Crystal; Method; Remark; Magnitude of the TS imaginary frequency with the slab atoms held fixed [1/cm]; Total net Bader charge of the adsorbed species in the TS geometry [e]
elementary step SiClI₂* → SiClI* + I* over the silicon-terminated (021) facet of C49-phase TiSi₂ (axis convention a < c < b); rev-vdW-DF2; "the surface itself rearranges; further bonds break past the saddle"; 20; -0.80